r2SCAN+U run on Cs2KFeOF5 (I4mm) finished: me* (∥ ab) = 13 m0, electron effective mass along [001] = 2.2 m0
r2SCAN+rVV10 run on magnesium cadmium indium chloride MgCdIn2Cl6 (P4mm) finished: me* (∥ ab) = 0.40 m0, electron effective mass along [001] = 0.35 m0